Computed values

Formula; Symmetry; Method; Volume [Å³/atom]
CsRbN3I; P42_12; PET-MAD-S 1.6 (machine-learned potential); 28.6